| formula | system | method | remark | ¹¹⁵In quadrupolar coupling constant C_Q [MHz] |
|---|---|---|---|---|
| amorphous InZnO_x (In/Zn = 5/1) | In atom (bonded to 6 O; 2.99 Å from the defect) at interstitial H (charge -1; as a hydroxyl; nearest metals Zn at 2.5 Å, In at 2.6 Å, In at 2.9 Å, In at 2.9 Å and In at 3.0 Å) | HSE06 on r2SCAN geometries | such values missed their lab check, which had only other elements; a learned potential made the glass; it may ionize in a larger cell; metals trap two of the electrons, and in HSE06 such forms are almost never as stable as charge +1 | -247 |